Calculated properties

When a free-standing ZrO2 slab (parent phase: antipolar orthorhombic Pbca, orientation: (011), cation layers: 8) (indexed on a 10.1 × 5.3 × 5.1 Å cell, bare) is calculated with one-shot HSE06 on r²SCAN+rVV10 orbitals and geometries (remark: not checked against measurements; the k-mesh can miss a band edge), the ionisation energy (mean of both faces) is 7.38 eV, the electron affinity (mean of both faces) is 2.04 eV and the calculated band gap (counting any surface states) is 5.35 eV. We ran one-shot HSE06 on r²SCAN+rVV10 orbitals and geometries on an M-phase (P21/c) HfO2 (-111) film with 2 layers of metal ions and vacuum on both sides (bare) (remark: not checked against measurements; the k-mesh can miss a band edge) and found that its ionisation energy (mean of both faces) is 7.53 eV, its electron affinity (mean of both faces) is 2.01 eV and its calculated band gap (counting any surface states) is 5.52 eV. When an M-phase (P21/c) Hf0.5Zr0.5O2 (111) film with 5 layers of metal ions and vacuum on both sides (Hf and Zr in alternate planes, at +3% biaxial strain, bare) is calculated with r²SCAN+rVV10 (remark: not checked against measurements; the k-mesh can miss a band edge), the ionisation energy (mean of both faces) is 7.02 eV, the electron affinity (mean of both faces) is 2.79 eV and the calculated band gap (counting any surface states) is 4.23 eV.